DFT results

Q: What does r2SCAN give for an O vacancy near the SiO2/4H-SiC(1-100) interface (2-coordinated site (all Si) in amorphous SiO2, 0.4 Å away from interface 1) (remark: one site in one model; one charge is only metastable; its rebonding leaves an atom further out short of a bond; involves a charge that breaks a bond of the interface's own; the same calculation in HSE06 missed its lab check)?
A: The ε(-1/-2) − E_VBM, 4H-SiC is 2.84 eV.